Simulation summary

With DFT-r2SCAN, we obtain for HfVW [Imma] a plasma energy of 4.01 eV, an rms band velocity at the Fermi level of 2.77 ×10⁵ m/s, a figure of merit ρ_0λ of 9.59 ×10⁻¹⁶ Ω m², a smallest intraband plasma frequency of 3.53 eV, a Drude plasma energy (maximum over directions) of 4.82 eV and a ρ_0λ along the best axis of 7.22 ×10⁻¹⁶ Ω m².
With DFT-r2SCAN, we obtain for Y2FeAgC [P4/mmm] a plasma energy of 2.81 eV, an rms band velocity at the Fermi level of 3.87 ×10⁵ m/s, a figure of merit ρ_0λ of 25.7 ×10⁻¹⁶ Ω m², a smallest intraband plasma frequency of 2.76 eV, a Drude plasma energy (maximum over directions) of 2.91 eV and a ρ_0λ along the best axis of 25.5 ×10⁻¹⁶ Ω m².
With DFT-r2SCAN, we obtain for YSc2HfP4 [P2/m] a plasma energy of 4.27 eV, an rms band velocity at the Fermi level of 8.18 ×10⁵ m/s, a figure of merit ρ_0λ of 22.2 ×10⁻¹⁶ Ω m², a smallest intraband plasma frequency of 4.25 eV, a Drude plasma energy (maximum over directions) of 4.30 eV and a ρ_0λ along the best axis of 22.0 ×10⁻¹⁶ Ω m².
With DFT-r2SCAN, we obtain for VIr4Ga3 [I4/mmm] a plasma energy of 2.75 eV, an rms band velocity at the Fermi level of 4.37 ×10⁵ m/s, a figure of merit ρ_0λ of 33.1 ×10⁻¹⁶ Ω m², a smallest intraband plasma frequency of 2.33 eV, a Drude plasma energy (maximum over directions) of 2.93 eV and a ρ_0λ along the best axis of 28.7 ×10⁻¹⁶ Ω m².
Calculations on Ag4Br5Cl2 [P-1] with r2SCAN+rVV10 yield a plasma energy of 1.45 eV, an rms band velocity at the Fermi level of 2.17 ×10⁵ m/s, a figure of merit ρ_0λ of 55.0 ×10⁻¹⁶ Ω m², a smallest intraband plasma frequency of 0.62 eV, a Drude plasma energy (maximum over directions) of 1.96 eV and a ρ_0λ along the best axis of 29.3 ×10⁻¹⁶ Ω m².
Calculations on Mn5Ru [Cmmm] with DFT-r2SCAN yield a plasma energy of 2.81 eV, an rms band velocity at the Fermi level of 2.81 ×10⁵ m/s, a figure of merit ρ_0λ of 18.9 ×10⁻¹⁶ Ω m², a smallest intraband plasma frequency of 1.89 eV, a Drude plasma energy (maximum over directions) of 3.27 eV and a ρ_0λ along the best axis of 14.1 ×10⁻¹⁶ Ω m².
With DFT-r2SCAN, we obtain for YMg14Sn [Amm2] a plasma energy of 4.26 eV, an rms band velocity at the Fermi level of 6.35 ×10⁵ m/s, a figure of merit ρ_0λ of 18.6 ×10⁻¹⁶ Ω m², a smallest intraband plasma frequency of 3.64 eV, a Drude plasma energy (maximum over directions) of 4.58 eV and a ρ_0λ along the best axis of 15.9 ×10⁻¹⁶ Ω m².
With DFT-r2SCAN, we obtain for CaMg3Au2 [Pmc21] a plasma energy of 5.16 eV, an rms band velocity at the Fermi level of 7.35 ×10⁵ m/s, a figure of merit ρ_0λ of 14.5 ×10⁻¹⁶ Ω m², a smallest intraband plasma frequency of 4.84 eV, a Drude plasma energy (maximum over directions) of 5.34 eV and a ρ_0λ along the best axis of 13.4 ×10⁻¹⁶ Ω m².
Calculations on Sc5Mg2RuIr2 [P4/mbm] with DFT-r2SCAN yield a plasma energy of 2.45 eV, an rms band velocity at the Fermi level of 2.12 ×10⁵ m/s, a figure of merit ρ_0λ of 23.3 ×10⁻¹⁶ Ω m², a smallest intraband plasma frequency of 1.85 eV, a Drude plasma energy (maximum over directions) of 3.35 eV and a ρ_0λ along the best axis of 16.7 ×10⁻¹⁶ Ω m².
With DFT-r2SCAN, we obtain for MoGa5 [R-3c] a plasma energy of 4.42 eV, an rms band velocity at the Fermi level of 7.43 ×10⁵ m/s, a figure of merit ρ_0λ of 19.6 ×10⁻¹⁶ Ω m², a smallest intraband plasma frequency of 4.35 eV, a Drude plasma energy (maximum over directions) of 4.55 eV and a ρ_0λ along the best axis of 17.9 ×10⁻¹⁶ Ω m².
Calculations on TiV8Mo3 [P3m1] with DFT-r2SCAN yield a plasma energy of 3.13 eV, an rms band velocity at the Fermi level of 3.11 ×10⁵ m/s, a figure of merit ρ_0λ of 16.1 ×10⁻¹⁶ Ω m², a smallest intraband plasma frequency of 2.07 eV, a Drude plasma energy (maximum over directions) of 3.55 eV and a ρ_0λ along the best axis of 12.9 ×10⁻¹⁶ Ω m².
With DFT-r2SCAN, we obtain for YbCd [Pm-3m] a plasma energy of 4.52 eV, an rms band velocity at the Fermi level of 4.39 ×10⁵ m/s and a figure of merit ρ_0λ of 12.2 ×10⁻¹⁶ Ω m².
Calculations on SrMg4Ni [Pmma] with DFT-r2SCAN yield a plasma energy of 4.33 eV, an rms band velocity at the Fermi level of 5.39 ×10⁵ m/s, a figure of merit ρ_0λ of 15.2 ×10⁻¹⁶ Ω m², a smallest intraband plasma frequency of 3.53 eV, a Drude plasma energy (maximum over directions) of 4.77 eV and a ρ_0λ along the best axis of 13.0 ×10⁻¹⁶ Ω m².
With DFT-r2SCAN, we obtain for La3Co4Si4 [I-43m] a plasma energy of 1.98 eV, an rms band velocity at the Fermi level of 2.51 ×10⁵ m/s and a figure of merit ρ_0λ of 33.5 ×10⁻¹⁶ Ω m².
Calculations on SrPd2In2 [I4/mmm] with DFT-r2SCAN yield a plasma energy of 4.94 eV, an rms band velocity at the Fermi level of 7.32 ×10⁵ m/s, a figure of merit ρ_0λ of 15.3 ×10⁻¹⁶ Ω m², a smallest intraband plasma frequency of 1.93 eV, a Drude plasma energy (maximum over directions) of 5.89 eV and a ρ_0λ along the best axis of 10.8 ×10⁻¹⁶ Ω m².
Calculations on CaLa2YCo [P4/mmm] with DFT-r2SCAN yield a plasma energy of 3.01 eV, an rms band velocity at the Fermi level of 3.05 ×10⁵ m/s, a figure of merit ρ_0λ of 18.1 ×10⁻¹⁶ Ω m², a smallest intraband plasma frequency of 2.95 eV, a Drude plasma energy (maximum over directions) of 3.14 eV and a ρ_0λ along the best axis of 16.1 ×10⁻¹⁶ Ω m².